Simulation summary

vacancy-ordered double perovskite cesium titanium(IV) chloride, (111) face, 17.6 Å thick film; DFT-PBE (remark: doubtful: it includes the strain energy of another functional's geometry); specific surface energy 0.03 J/m2
ferruccite (sodium borofluoride), (001) face, 10.3 Å thick film; CHGNet 0.3.0+D3(BJ) (machine-learned potential); specific surface energy 0.25 J/m2
stannite-type copper zinc tin selenide, P_{Se} defect, 1 in every 16 substituted; DFT-PBE (remark: doubtful: it includes the strain energy of another functional's geometry); substitution energy 0.76 eV
CdHgSTe (R3m), (11-20) surface, 6.7 Å film; HSE06+D3(BJ)-ATM; electron affinity 4.21 eV
tetragonal BaCo₂As₂ (I4/mmm), (101) face, 7.4 Å thick film; DFT-r2SCAN (remark: doubtful); electron work function 3.61 eV
monoclinic V₂Mo₈Ge₃Si₃ (C2), Va_{Mo}× defect (9-fold site), periodic cell with 32 atoms; DFT-r2SCAN; DOS near EF (about ±0.4 eV) 0.622 states/eV per atom
nickeline (NiAs) (P63/mmc), neutral Ni-on-As antisite, 32-atom cell, As-rich; DFT-r2SCAN (remark: doubtful: it includes the strain energy of another functional's geometry); E_f 1.84 eV
orthorhombic Ga₃P₂N (Cmc2₁); DFT (LDA); enthalpy of formation -0.49 eV per atom
monoclinic Pb₂Ge₂TeSe₃ (Cm); PET-MAD-S 1.6 (machine-learned potential); K0 23 GPa
hexagonal-diamond Ge (P63/mmc), (11-20) surface, 4.0 Å film, hydrogen-capped; DFT-HSE06; electron affinity 2.37 eV
CuPt-ordered GaAlAs2 (R3m), (11-20) surface, 8.0 Å film; DFT-r2SCAN; nearest-neighbor distance averaged over all atoms 2.432 Å; film thickness measured between the outermost atomic centers 6.508 Å; minimum atomic pair distance r_min 2.419 Å
AuCuSn2 (P-6m2), (11-20) surface, 6.3 Å film; DFT-r2SCAN; electron work function 4.33 eV
orthorhombic Ti₂N₂O (Cmc2₁), (010) face, 12.0 Å thick film; DFT (LDA); VBM depth below vacuum 4.86 eV
rhombohedral Ti₄C₃N (R3̄m); DFT-PBE; unit cell dimension a 3.050 Å; length of lattice vector c 29.85 Å; density ρ 5.003 g/cm^3; nearest-neighbor distance averaged over all atoms 2.139 Å; minimum atomic pair distance r_min 2.123 Å
TiMo6 (P-1), neutral Mo vacancy (next to 8 Mo), 28-atom cell; DFT-PBE; DOS near EF (about ±0.4 eV) 0.768 states/eV per atom
schiavinatoite (BNbO₄), (110) face, 8.7 Å thick film; HSE06@PBE; computed VBM–CBM gap 4.86 eV